bare W(110) surface relative to amorphous SiO2 with 4.1 OH nm⁻², initial uptake of tricarbonyl(trimethylenemethane)ruthenium after the inhibitor butanal (100 Pa; a full layer wherever it stays), precursor pressure of 10 Pa by transition-state theory on rev-vdW-DF2//r2SCAN+rVV10 (no better than guessing on published processes) (remark: this method missed its lab check on sticking probabilities; first steps on ideal surfaces, not a film's selectivity; one patch of a glass that a learned potential made; the limits are for a further step that takes 1 s or no time; the reference surface relaxed to a lower form; the slab has a lower form; this approach missed its lab check on selectivity; uptake on W(110) is rough) → lower limit of log10 of the uptake rate on W(110) over that on SiO2 (250 °C) -12.5, lower limit of log10 of the uptake rate on W(110) over that on SiO2 (350 °C) -12.9, upper limit of log10 of the uptake rate on W(110) over that on SiO2 (250 °C) -6.8, upper limit of log10 of the uptake rate on W(110) over that on SiO2 (350 °C) -3.9